Simulation summary

r2SCAN+rVV10 predicts that a freestanding ZrO2 membrane with (-101) faces and 8 cation layers, derived from the monoclinic P21/c polymorph (+1.5% equibiaxial strain, adsorbate-free) (remark: not checked against measurements) has an in-plane stress along the cell's 5.31 Å edge (of the equally strained bulk crystal, positive if tensile) of 5.58 GPa, an in-plane stress perpendicular to the cell's 5.31 Å edge (of the equally strained bulk crystal, positive if tensile) of 5.13 GPa, an in-plane shear stress magnitude along the cell's 5.31 Å edge (of the equally strained bulk crystal) of 0.02 GPa, a surface stress along the cell's 5.31 Å edge (positive if tensile) of -3.97 N/m, a surface stress perpendicular to the cell's 5.31 Å edge (positive if tensile) of 1.19 N/m and a magnitude of the shear surface stress along the cell's 5.31 Å edge of 0.02 N/m.